{"formula": "the reaction CH3CCH2* → CH2CCH2* + H* on Si-terminated tetragonal WSi2(112)", "xc": "rev-vdW-DF2", "remark": "not checked against measurements", "ΔEr (each adsorbed species calculated separately) [eV]": 0.01}
{"formula": "Cu_3 on β-Si₃N₄(101̄0) (4.5 NH₂ nm⁻² and 4.5 NH nm⁻²)", "case": "lowest-energy isomer identified, without surface reaction", "xc": "GGA-PBEsol", "remark": "the same calculation in r2SCAN+rVV10 missed its lab check; may include a change of the surface itself; an atom lies within the surface", "energy required to detach a single atom from the cluster onto the bare surface as an isolated adatom [eV]": 1.26}
{"formula": "4H-SiC", "sg": "P63mc", "case": "Cd on C's site, on the 2b site with 4 Si neighbours at a mean 1.88 Å", "xc": "HSE", "remark": "the host's gap may be too narrow", "charge-state transition level (+1/0) referenced to the VBM [eV]": 1.85, "charge-state transition level (+1/0) under the CBM [eV]": 1.29, "charge-state transition level (0/-1) referenced to the VBM [eV]": 2.60, "charge-state transition level (0/-1) under the CBM [eV]": 0.54}
{"formula": "wurtzite GaN doped with 4.17% Lu on the cation sites", "case": "cell relaxed to zero stress, single Ga₄₆Lu₂N₄₈ SQS, all units switched together via the layered hexagonal phase", "xc": "GGA-PBEsol", "remark": "not checked against measurements", "ferroelectric switching barrier [meV per formula unit]": 432.1, "ΔE between final and initial polarization states, E_final − E_initial, with dopants kept on their original sites [meV per formula unit]": 0.0, "spontaneous polarisation along c, taken as half the switched charge [μC cm⁻²]": 131.4}
{"formula": "monoclinic Ga₂O₃ (β phase, C2/m) with a substitutional Ta density of 9.5×10²⁰/cm³ (2.5% of the Ga lattice sites)", "case": "charge-neutral periodic doping, site bonded to 6 oxygen atoms, cell fixed to the undoped r2SCAN lattice, no spin-orbit interaction", "xc": "r²SCAN", "remark": "not checked against measurements", "percentage contribution of tantalum to the conduction band minimum (CBM) [%]": 3.4, "minority-minus-majority spin splitting of the conduction band minimum (CBM) [eV]": 0.036}
{"formula": "gas-phase reaction SbH2(OtBu) → SbH2 + OtBu", "xc": "a collision-limit estimate on CCSD(T)//PBE0-D3(BJ)", "remark": "not checked against measurements", "log10 of an upper bound on the high-pressure rate constant in s⁻¹ at 200 °C": -11.7, "log10 of an upper bound on the high-pressure rate constant in s⁻¹ at 300 °C": -6.5, "log10 of an upper bound on the high-pressure rate constant in s⁻¹ at 400 °C": -2.8}
{"formula": "isolated neutral Sc–Sn atom pair", "case": "lowest-energy state found, with respect to the isolated atoms", "xc": "scalar-relativistic r2SCAN", "remark": "not checked against measurements", "pair interaction energy at an interatomic distance of 0.25 Å [eV]": 10768.6, "pair interaction energy at an interatomic distance of 0.3 Å [eV]": 7031.1, "pair interaction energy at an interatomic distance of 0.35 Å [eV]": 4737.6, "pair interaction energy at an interatomic distance of 0.4 Å [eV]": 3323.2, "pair interaction energy at an interatomic distance of 0.45 Å [eV]": 2409.0, "pair interaction energy at an interatomic distance of 0.5 Å [eV]": 1798.0}
{"formula": "wurtzite AlN", "sg": "P63mc", "case": "C on N's site, charge 0, spin 1/2, about Cs symmetry, nucleus: Al with 4 N at 1.89 to 1.91 Å, 2.98 Å from the atom with the most spin", "xc": "HSE", "aluminum-27 nuclear quadrupole coupling eQV_zz/h [MHz]": 2.77, "quadrupolar asymmetry parameter ηQ": 0.32, "Voronoi spin population of the atom [electrons]": 0.000, "local p-channel spin population (PAW-sphere projection) [electrons]": -0.001}
{"formula": "otherwise clean Si(001)-(2×1) surface", "case": "band of the Si-H stretch of SiH bonded to three Si (one mode per cell) at the reacting site before the step H* + Cl* → HCl(g) (at neighbouring atoms of two dimers in one row (Si-H and Ge-Cl)), computational cell 2.4 nm² in area", "xc": "rev-vdW-DF2", "remark": "not checked against measurements", "IR intensity per cell from the dynamic dipole normal to the surface [km/mol]": 8.2}
{"formula": "SiH₃OC(CH₃)(CHC(CH₃)(O)) adsorbed at the Co/Si-terminated (100) face of CoSi", "xc": "RPBE//rev-vdW-DF2", "remark": "the same calculation in rev-vdW-DF2 missed its lab check on binding energies; a lower, chelated state may have been missed", "ΔG_ads (harmonic approximation, 200 °C, 10 Pa) [eV]": 0.51, "ΔG_ads (harmonic approximation, 300 °C, 10 Pa) [eV]": 0.83, "ΔG_ads (harmonic approximation, 400 °C, 10 Pa) [eV]": 1.15}
{"formula": "m-HfO₂(001) on a-SiO₂", "case": "O atom (bonded to 1 Si at 1.71 Å and 2 Hf at 2.07 to 2.16 Å; 3.0 Å from the defect's centre; 0.2 Å into the monoclinic HfO2 from the interface) at interstitial H (charge +1; 2.2 Å into the amorphous SiO2 from the interface) in a stack", "xc": "r2SCAN ΔSCF on HSE06 geometries", "remark": "atoms' shifts narrowly missed their lab check; one small model of the interface; includes a wider rearrangement of the stack", "O 1s binding energy shift with respect to the average peak position within the monoclinic HfO₂ without the defect [eV]": 1.23}
{"formula": "iridium (Ir)", "sg": "Fm3̄m, no. 225", "case": "freestanding 1.73-nm-thick (100)-oriented thin film, number of atomic layers N = 9", "xc": "r²SCAN", "remark": "not checked against measurements", "per-atom excess energy E_exc vs. bulk (0 K) [eV atom⁻¹]": 0.319, "energy relative to bulk, normalised to the nominal surface area (T = 0 K) [J/m²]": 3.10}
{"formula": "As_Se in free-standing monolayer 2H-MoSe₂", "xc": "HSE", "remark": "a lower bound, as the guest's own compounds aren't counted; not checked against measurements", "formation energy of the neutral defect (Mo-rich, As from solid As) [eV]": 0.66, "formation energy of the neutral defect (Se-rich, As from solid As) [eV]": 1.81}
{"formula": "Si-for-W substitution at the CSL interface of tetragonal WSi₂(110) and TiN(111) (N-terminated)", "case": "one antisite in an interface area of 0.71 nm², surface-cell ratio 4:9, relative rotation 0.2°, mismatch accommodated in TiN (1.2%, 0.4%)", "xc": "r²SCAN", "remark": "this method missed its lab check; an idealized interface, with no sites tried inside the TiN", "change in work of separation per antisite atom from the Rice–Wang model, antisite on the TiN fracture surface, negative for embrittlement [eV]": -2.33, "change in work of separation normalised per unit area, antisite on the TiN fracture surface [J/m²]": -0.53}
{"formula": "8-formula-unit CaTiO₃ perovskite supercell with 4 La substituted for Ca and 4 Ga for Ti", "case": "P1, one SQS, σij = 0, pseudocubic frame with a ≤ b ≤ c", "xc": "LDA", "remark": "not checked against measurements; the perovskite cell's tilts and polarity may come from its cation order", "average cation–anion–cation bond angle between linked octahedra [deg]": 156.2, "maximum lattice angle deviation from 90° [deg]": 0.5}
{"formula": "solid Y₂O₃", "sg": "Ia-3", "case": "etch reaction 1/2 Y2O3(s) + 3 Hhfac(g) → Y(hfac)3(g) + 1.5 H2O(g)", "xc": "ωB97M-V//r2SCAN+rVV10", "remark": "only r2SCAN+rVV10 has a lab check's verdict", "total reaction energy per atom removed [eV]": -0.77}